Simulation summary

1. monoclinic Sr<sub>2</sub>FeUO<sub>6</sub> (space group P2<sub>1</sub>/c, no. 14): r²SCAN+U magnetic moment per atom 0.00 μB/atom
2. hexagonal K<sub>6</sub>MgO<sub>4</sub> (space group P6<sub>3</sub>mc, no. 186): r²SCAN+rVV10 magnetic moment per atom 0.00 μB/atom
3. rhombohedral Pt<sub>3</sub>Au<sub>2</sub> (space group R-3m, no. 166): DFT-r2SCAN (remark: the magnetic order is undecided) magnetic moment per atom 0.17 μB/atom
4. Th3HgC (space group Pm-3m): DFT-r2SCAN magnetic moment per atom 0.00 μB/atom
5. wurtzite MgTe: r²SCAN+rVV10 magnetic moment per atom 0.00 μB/atom
6. tetragonal WMo<sub>2</sub>O<sub>6</sub> (space group P4<sub>2</sub>/mnm, no. 136): DFT-HSE06 magnetic moment per atom 0.00 μB/atom
7. hexagonal Sc<sub>2</sub>BiP (space group P6<sub>3</sub>/mmc, no. 194): r²SCAN+rVV10 magnetic moment per atom 0.00 μB/atom
8. orthorhombic La<sub>2</sub>Fe<sub>2</sub>S<sub>5</sub> (space group Cmc2<sub>1</sub>, no. 36): DFT-r2SCAN magnetic moment per atom 0.00 μB/atom
9. tetragonal Sc<sub>4</sub>Ni<sub>3</sub>Al<sub>16</sub> (space group P4/mmm, no. 123): DFT-r2SCAN magnetic moment per atom 0.00 μB/atom
10. monoclinic Cu<sub>2</sub>CdGeSe<sub>2</sub>S<sub>2</sub> (space group C2, no. 5): r²SCAN+rVV10 magnetic moment per atom 0.00 μB/atom
11. As4Se3 (space group Pnma): DFT-r2SCAN magnetic moment per atom 0.00 μB/atom
12. tetragonal CuBS<sub>2</sub> (space group I-42d, no. 122): r²SCAN+rVV10 magnetic moment per atom 0.00 μB/atom
13. tetragonal Zr<sub>4</sub>CoAg (space group P4/mmm, no. 123): DFT-r2SCAN (remark: the magnetic order is undecided) magnetic moment per atom 0.00 μB/atom
14. monoclinic AgPtPS<sub>2</sub> (space group P2<sub>1</sub>/c, no. 14): HSE06+D3 magnetic moment per atom 0.00 μB/atom
15. monoclinic AcNi<sub>2</sub>Ge<sub>2</sub> (space group C2/c, no. 15): DFT-r2SCAN magnetic moment per atom 0.00 μB/atom
16. tetragonal Zr<sub>2</sub>CuSb<sub>3</sub> (space group P-4m2, no. 115): DFT-r2SCAN magnetic moment per atom 0.00 μB/atom